DFT results

## SnGe2 [P3m1, #156], neutral Ge vacancy (next to 1 Ge and 3 Sn), 24-atom simulation cell, Ge-rich chemical potentials
optB86b-vdW results
remark: doubtful: it includes the strain energy of another functional's geometry
defect formation enthalpy ΔHf: 1.48 eV

## Cd4Se3Te [P3m1, #156], neutral Te vacancy, 32-atom supercell, referenced to the pure elements
DFT (PBE) results
defect formation enthalpy ΔHf: 2.16 eV

## In2GaAlN4 [P2_1, #4], neutral N vacancy (next to 1 Ga and 3 In), 32-atom supercell, referenced to the pure elements
r2SCAN meta-GGA results
defect formation enthalpy ΔHf: 2.06 eV

## Cd3SSe2 [I-4m2, #119], neutral interstitial Cd, 30-atom supercell, referenced to the pure elements
PBE+D3(BJ) results
remark: doubtful: it includes the strain energy of another functional's geometry
defect formation enthalpy ΔHf: 2.02 eV

## Ge3Si3N8 [R3], neutral Ge-on-Si antisite, 28-atom cell, from the pure elements
DFT-LDA results
remark: doubtful: it includes the strain energy of another functional's geometry
defect formation enthalpy ΔHf: 2.12 eV

## elemental silicon, neutral vacancy, 32-atom supercell, referenced to the pure elements
PET-OMat-S (machine-learned potential) results
defect formation enthalpy ΔHf: 3.70 eV
experiment: Si (Fd-3m): vacancy formation energy 3.6 eV (error 0.5 eV)

## TaNb3N4 [P-6m2], neutral Nb vacancy (site 2 of 2), 32-atom cell, from the pure elements
DFT (PBE) results
remark: doubtful: it includes the strain energy of another functional's geometry
defect formation enthalpy ΔHf: 2.23 eV

## Hg3Zn2SeTe4 [Cm], neutral Cu interstitial, 30-atom cell, from the pure elements
SevenNet-0 (machine-learned potential) results
defect formation enthalpy ΔHf: 0.84 eV

## TaWMo2Si8 [Pmmm, #47], neutral Si vacancy (next to 4 Mo, 5 Si and 1 Ta), 24-atom supercell, referenced to the pure elements
r2SCAN meta-GGA results
defect formation enthalpy ΔHf: 2.89 eV

## Zr2GeSiO8 [I-4, #82], neutral O vacancy (next to 1 Si), 24-atom supercell, referenced to the pure elements
DFT (PBE) results
defect formation enthalpy ΔHf: 5.52 eV

## YSc4InN6 [C2, #5], neutral F at an interstitial site, 36-atom supercell, referenced to the pure elements
r2SCAN meta-GGA results
defect formation enthalpy ΔHf: 0.70 eV

## In5AlAs6 [Cm, #8], neutral As-on-In antisite (site 1 of 5), 36-atom supercell, referenced to the pure elements
PET-OMAD-S+D3(BJ) (machine-learned potential) results
defect formation enthalpy ΔHf: 1.54 eV

## Sn2PtSSe5 [P3m1, #156], neutral S-on-Sn antisite (site 2 of 2), 36-atom supercell, referenced to the pure elements
DFT-LDA results
remark: doubtful: it includes the strain energy of another functional's geometry
defect formation enthalpy ΔHf: 1.91 eV

## ZnCd3O4 [P-43m], neutral Cd vacancy, 32-atom cell, from the pure elements
MACE-MPA-0 (machine-learned potential) results
defect formation enthalpy ΔHf: 4.07 eV

## W2C [P-31m], neutral H interstitial, 27-atom cell, W-rich
DFT (PBEsol) results
defect formation enthalpy ΔHf: 0.31 eV

## TaNbN2 [Cm, #8], neutral Ta vacancy (site 1 of 2), 24-atom supercell, referenced to the pure elements
PW91 results
remark: doubtful: it includes the strain energy of another functional's geometry
defect formation enthalpy ΔHf: 3.05 eV